Simulation summary

formula  space group  functional  average plasma frequency [eV]
Sc3In2Te6  C2/m  r²SCAN+rVV10, from the Fermi surface  2.07